First-principles data

Within ωB97X-V, a ligand-exchange intermediate for MoCl4(g) + Al(C2H5)3(g) → Mo(C2H5)Cl3(g) + Al(C2H5)2Cl(g) (triplet electronic state, with both the bonds the reaction breaks and those it forms) is found to have a r_Mo–Al (extra reactant–reactant bond) of 2.66 Å, a bond order (Mayer) of the additional Mo···Al bonding interaction between the reactants of 0.20, a r_Mo–C (extra reactant–reactant bond) of 2.63 Å, a bond order (Mayer) of the additional Mo···C bonding interaction between the reactants of 0.36, a Hirshfeld group charge Q of the atoms originating from the first reactant of -0.17 e and an α minus β electron population on the first reactant's atoms of 1.94. the MoH3Cl2···AlH2Cl product complex formed by gas-phase ligand exchange between MoH2Cl3 and AlH3 (in the doublet electronic state) was studied in ωB97X-V, where its r_Mo–Al (extra reactant–reactant bond) equals 2.95 Å, its bond order (Mayer) of the additional Mo···Al bonding interaction between the reactants equals 0.26, its r_Mo–H (extra reactant–reactant bond) equals 1.81 Å, its bond order (Mayer) of the additional Mo···H bonding interaction between the reactants equals 0.50, its r_Cl–Al (extra reactant–reactant bond) equals 2.27 Å and its bond order (Mayer) of the additional Cl···Al bonding interaction between the reactants equals 0.64.